Compound; Symmetry; Case; Theory; Remark; Result
Al2MnCr3; P4mm; lattice parameters set to Cr3MnGa2 values; r²SCAN; -; N(E) within ~0.2 eV of E_F 0.653 states/eV per atom
ordered AlAs0.8Sb0.2; I-4m2; -; GFN1-xTB (tight binding); -; average volume per atom 22 Å3/atom
NaAlSe2; C2; -2.4% uniaxial strain along [010]; r²SCAN; without LO-TO splitting; top zone-centre optical mode 443 cm-1
Ga3NAs2; P3m1; -; PBEsol; -; average volume per atom 19 Å3/atom